Simulation summary

hybrid DFT (HSE06) gives Cr2N (#136) (remark: doubtful: it includes the strain energy of another functional's geometry) an energy relative to the P-31m structure of 68.81 meV/atom.